Li6MnFe(CO3)2(PO4)2 (Pm) was studied in r2SCAN+U, where its electron DOS mass mde equals 25 mₑ, its effective DOS Nc (T = 300 K) equals 3.1e+21 cm^-3, its gap to the next-higher conduction band in the same spin channel equals 0.24 eV, its DOS effective mass m*_DOS (holes) equals 22 mₑ, its Nv at 300 K equals 2.7e+21 cm^-3 and its energy separation to the next valence band of the same spin equals 0.15 eV. Within r2SCAN meta-GGA, YAlTiO5 (Pbam) is found to have an electron DOS mass mde of 2.0 mₑ, an effective DOS Nc (T = 300 K) of 7e+19 cm^-3, a CB1–CB2 separation of 0.13 eV, a mh of 8.2 mₑ, a DOS effective mass m*_DOS (holes) of 8.5 mₑ and a Nv at 300 K of 6.2e+20 cm^-3. CaGeF (R-3m) was studied in r2SCAN meta-GGA, where its electron DOS mass mde equals 1.7 mₑ, its effective DOS Nc (T = 300 K) equals 5.5e+19 cm^-3, its CB1–CB2 separation equals 0.67 eV, its mh equals 1.1 mₑ, its DOS effective mass m*_DOS (holes) equals 3.4 mₑ and its Nv at 300 K equals 1.5e+20 cm^-3. K3Sr2BiO6 (potassium strontium bismuth oxide) (C2/m) was studied in r2SCAN meta-GGA, where its electron DOS mass mde equals 0.56 mₑ, its effective DOS Nc (T = 300 K) equals 1e+19 cm^-3, its CB1–CB2 separation equals 3.77 eV, its mh equals 5.2 mₑ, its DOS effective mass m*_DOS (holes) equals 15 mₑ and its Nv at 300 K equals 1.4e+21 cm^-3. TaSeO5 (P1) was studied in r2SCAN meta-GGA, where its electron DOS mass mde equals 2.3 mₑ, its effective DOS Nc (T = 300 K) equals 8.8e+19 cm^-3, its CB1–CB2 separation equals 0.39 eV, its mh equals 7.5 mₑ, its DOS effective mass m*_DOS (holes) equals 7.9 mₑ and its Nv at 300 K equals 5.6e+20 cm^-3. KAl5S8 (C2/m) was studied in r2SCAN meta-GGA, where its electron DOS mass mde equals 1.4 mₑ, its effective DOS Nc (T = 300 K) equals 4.2e+19 cm^-3, its CB1–CB2 separation equals 0.23 eV, its mh equals 1.5 mₑ, its DOS effective mass m*_DOS (holes) equals 5.0 mₑ and its Nv at 300 K equals 2.8e+20 cm^-3. Within r2SCAN meta-GGA, barium peroxide (C2/c) is found to have an electron DOS mass mde of 1.4 mₑ, an effective DOS Nc (T = 300 K) of 4.1e+19 cm^-3, a CB1–CB2 separation of 0.66 eV, a mh of 2.6 mₑ, a DOS effective mass m*_DOS (holes) of 10 mₑ and a Nv at 300 K of 8e+20 cm^-3. C19H11NO2RuS (P-1) was studied in r2SCAN+rVV10, where its electron DOS mass mde equals 5.7 mₑ, its effective DOS Nc (T = 300 K) equals 3.4e+20 cm^-3, its CB1–CB2 separation equals 0.01 eV, its mh equals 13 mₑ, its DOS effective mass m*_DOS (holes) equals 9.6 mₑ and its Nv at 300 K equals 7.4e+20 cm^-3.